DFT results

## ordered Mo0.5W0.5AlN2 (space group P3m1, trigonal), +0.75% uniaxial strain along [0001]
SevenNet-0 (machine-learned potential) results
volume: 11.6 Å³/atom

## TaV7N8 (space group Fmm2)
GGA-PBEsol results
volume: 8.7 Å³/atom

## alpha-titanium aluminum carbide 312
r²SCAN results
volume: 12.7 Å³/atom

## cubic Laves phase SrRh2
RPBE results
volume: 20.0 Å³/atom